First-principles data

hydroxylated α-cristobalite SiO2(101) (single silanols, 4.9 OH/nm²), band of the skeletal bend at N bonded to two C and Hf (mixed with the rock of CH3 bonded to C; the highest in wavenumber of 3 such; one mode per cell) at the reacting site after the step O-H* + Hf(NEt2)4 → O-Hf(NEt2)3* + HNEt2, 1.6 nm² cell | DFT-PBEsol (remark: such values missed their lab check in r2SCAN+rVV10; the product may have lower forms) | harmonic wavenumber: 552 cm-1